Calculated properties

crystal	space group	system	lab value	method	remark	result
bare W(110)	-	reaction Mo(CO)6 → Mo(CO)5* + CO* at a full inhibitor layer of 1,3-dimethylimidazol-2-ylidene (bound by IMe → C5H7N2* + ½ H2; 3.4 per nm²), 1.48 nm² cell	-	r2SCAN+rVV10	not checked against measurements; other bonds change too	reaction energy to the adsorbed products, relative to the separated reactants -2.96 eV
reactant complex (RC) for the ligand-exchange reaction Rh(CH<sub>2</sub>CHCH<sub>2</sub>)<sub>3</sub> + AlH(CH<sub>3</sub>)<sub>2</sub> → RhH(CH<sub>2</sub>CHCH<sub>2</sub>)<sub>2</sub> + Al(CH<sub>2</sub>CHCH<sub>2</sub>)(CH<sub>3</sub>)<sub>2</sub> in the gas phase	-	singlet state	-	ωB97X-D3(BJ)	-	r_Rh–C (bond cleaved in the reaction) 2.17 angstrom; MBO(Rh–C) for the bond broken during the reaction 1.78; r_Al–H (bond cleaved in the reaction) 1.61 angstrom; MBO(Al–H) for the bond broken during the reaction 0.93; d(Rh–H) for the bond formed by the reaction 3.44 angstrom; MBO(Rh–H) for the bond formed during the reaction 0.03
gaseous AlBr	-	name: aluminium monobromide	-	PBE0-D3(BJ)//ωB97X-D3(BJ)	-	vertical IP 9.03 eV; adiabatic IP 8.95 eV
hydrogenated amorphous silicon carbide (SiC:H) with 42% H (modelled as Si40C44H60)	-	one triplet O2 molecule, at one cell's bottleneck, in a ring of 9 Si and 9 C atoms, centred 1.66 Å from the nearest atom of the undisturbed glass, closest contact O to H 1.87 Å	-	rev-vdW-DF2 on r2SCAN+rVV10 geometries	not checked against measurements; the glass is a bond-switching model; the search can miss sites where the gas takes an electron or reacts	permeation barrier (highest point on the lowest-barrier path through the glass, relative to the free gas) 1.48 eV; diffusion barrier (highest point on the lowest-barrier path through the glass, relative to the lowest-energy site) 1.60 eV
reaction PhMe* → cyclo[C(CH2)CHCHCHCHCH]* + H* on Mo(110)	-	-	-	optB88-vdW//rev-vdW-DF2	the same calculation in rev-vdW-DF2 missed its lab check	activation energy from the adsorbed reactant 0.28 eV; transition-state energy relative to the gas-phase reactant -2.11 eV
gaseous Cp	-	name: cyclopentadienyl radical	-	ωB97M-V without VV10//ωB97X-D3(BJ)	not checked against measurements	mean static electronic polarisability 8.42 Å³
gas-phase dissociative ionization e⁻ + InMe2(NEtMe) → InMe(NEtMe)⁺ + CH3 + 2 e⁻	-	-	-	PBE0-D3(BJ)//ωB97X-D3(BJ)	not checked against measurements	thermochemical onset at 0 K 8.49 eV
otherwise H-covered Si(110)	-	band of the rock of SiH2 bonded to C and Si (mixed with the motion of the slab's own bonds; one mode per cell) at the reacting site before the step SiH2CH3* → SiH* + CH4(g) (at two bonded surface atoms (Si-SiH2CH3 and Si-H)), 1.3 nm² cell	-	PBEsol	not checked against measurements; less sure, as it couples to atoms that were held; rough, from few k-points	integrated IR absorption intensity per cell, summed over both in-plane polarisations 0.9 km/mol
wurtzite-type AlN with erbium substituted on 33.3% of the cation sites	-	0 GPa, one Al<sub>32</sub>Er<sub>16</sub>N<sub>48</sub> quasirandom supercell, lowest of the unconstrained ferroelectric switching paths found, 48 formula units	-	r2SCAN+rVV10	not checked against measurements	ferroelectric switching energy barrier 40.5 meV per formula unit
isolated neutral Ga–Cs atom pair	-	lowest state found, impact parameter b = 0, vs. E<sub>cm</sub>	-	scalar-relativistic CCSD(T)	not checked against measurements	turning-point distance for a collision energy of 1000 eV 0.659 angstrom; turning-point distance for a collision energy of 3000 eV 0.4668 angstrom
C	Fd-3m	vacancy of C next to interstitial H, charge 0, spin 3/2, about C3v symmetry, nucleus: C with 3 C at 1.49 Å, with the most spin, mean of 3 alike	-	HSE06	a state with opposed spins is lower; not HSE06's ground state	smallest-magnitude principal value of the ¹³C hyperfine tensor 39.4 MHz; ¹³C hyperfine tensor eigenvalue with the second-largest absolute value 39.5 MHz; principal ¹³C hyperfine coupling constant of largest magnitude 114 MHz; core polarisation term of the ¹³C isotropic HFCC -28.4 MHz
dissociative electron attachment to gas-phase SeF<sub>6</sub> yielding SeF<sub>5</sub>⁻ + F	-	-	-	r2SCAN-D4//ωB97X-D3(BJ)	not checked against measurements	thermochemical onset at 0 K -1.44 eV
VN	P-6m2, No. 187	-	VN (Fm-3m): formation enthalpy = -217.2 kJ/mol (298 K)	r2SCAN	-	E<sub>f</sub> -1.34 eV per atom
aqueous conversion of [RuO2F(OH)2]⁻ (trigonal bipyramidal, singlet) to [RuO2F(OH)2]⁻ (trigonal bipyramidal, triplet)	-	-	-	r2SCAN-D4/SMD//B3LYP-D4 with no outer waters	not checked against measurements; a closed shell was kept, though an open one is lower	change in standard Gibbs free energy at 25 °C -7.2 kJ/mol
organosilicate glass (SiCOH) with one methyl group to three Si (modelled as Si30C10O55H30)	-	one HCl molecule, at one cell's lowest site, centred 2.44 Å from the nearest atom of the undisturbed glass, closest contact H to O 1.92 Å	-	r2SCAN on r2SCAN+rVV10 geometries	not checked against measurements; the glass is a bond-switching model	binding energy of the dissolved species in the host (free gas as zero, negative if bound) -0.24 eV
α-quartz SiO<sub>2</sub>(0001) with a geminal silanol density of 9.7 nm⁻²	-	C atom (in C8H25N4Zr; bonded to 3 H and N; one of 8 alike) of reacted Zr(NMe2)4 (turned into C8H25N4Zr (with H from the slab, on O)), θ = 0.70 nm⁻²	-	r2SCAN on r2SCAN+rVV10 geometries	other products may be lower	ground-state Bader charge of C 0.37 e; Bader charge of C with the core hole (hole charge included) -0.73 e; ΔN<sub>Bader</sub> of the adsorbate (core-hole state minus ground state, overestimates charge transfer) 0.07; max–min spread in initial-state C 1s chemical shifts among like atoms 0.88 eV
intermediate in the insertion reaction AlF<sub>3</sub> + SiH<sub>2</sub> → Al(SiH<sub>2</sub>F)F<sub>2</sub> in the gas phase	-	singlet, both breaking and forming bonds present	-	PBE0-D3(BJ)//ωB97X-D3(BJ)	not checked against measurements	enthalpy change from the free reactants at 298 K -148.8 kJ/mol
amorphous InGaZnO4 (cooled at 270 K/ps)	-	O atom (bonded to 1 In and 2 Zn; 3.23 Å from the defect) at interstitial H (charge +1; as a hydroxyl; nearest metals In at 2.4 Å, In at 2.6 Å, Zn at 2.8 Å, Zn at 2.8 Å and Ga at 2.8 Å)	-	HSE06 on r2SCAN geometries	such values missed their lab check; a learned potential made the glass	¹⁷O quadrupolar coupling constant C_Q 5.72 MHz
monoclinic HfO<sub>2</sub>	-	complex formed by Ti replacing Hf and C replacing O, charge +4, at a 3-fold site of O, C1 symmetry, local vibrational mode: the 2nd highest of 3, mainly a stretch of O-C	-	r2SCAN	its lab check passed, but had no case like this	Δω<sub>harm</sub> (¹²C→¹³C at defect C) -30.2 cm-1; harmonic isotopic shift on replacing ¹⁶O with ¹⁸O at a site 1.34 Å from the defect's C -17.1 cm-1
the gas-phase ion-pair formation e⁻ + AlH3(SMe2) → AlH2(SMe2)⁺ + H⁻ + e⁻	-	-	-	ωB97M-V//ωB97X-D3(BJ)	not checked against measurements	thermochemical onset at 0 K 8.35 eV
gas-phase reaction Fe(OAc)2 → Fe(OAc) + OAc	-	-	-	a collision-limit estimate on PBE0-D3(BJ)	not checked against measurements; the functionals disagree widely; a ground state's spin is unsure	log10 of the upper limit to the high-pressure-limit rate constant (s⁻¹) at 200 °C -30.9; log10 of the upper limit to the high-pressure-limit rate constant (s⁻¹) at 300 °C -22.1; log10 of the upper limit to the high-pressure-limit rate constant (s⁻¹) at 400 °C -15.9
the gas-phase dissociative ionization e⁻ + IrF6 → IrF5⁺ + F + 2 e⁻	-	-	-	r2SCAN-D4//ωB97X-D3(BJ)	not checked against measurements	thermochemical onset at 0 K 15.15 eV
O-site N dopant in amorphous InGaZnO (In/Ga/Zn = 2/1/1)	-	Fermi level at the conduction-band minimum, relative to ½N<sub>2</sub> and ½O<sub>2</sub>	-	DD-PBE0	a learned potential made the glass; not checked against measurements, and a related check on crystals missed; a single hole may be bound too weakly	formation energy standard deviation among defect sites, charge 0 0.23 eV
surface dissociation step AlHF* + * → AlF* + H* on Al/Co-terminated CoAl(110)	-	-	-	rev-vdW-DF2	-	TS Al···H distance (bond cleavage) 2.24 angstrom; absolute value of the transition-state imaginary frequency, frozen slab 310 cm-1; net QTAIM charge on the adsorbate in the transition state 0.57 e